## AgBaLaTeO₆ (F4̄3m, No. 216)
HSE06@PBE results
calculated band gap: 2.28 eV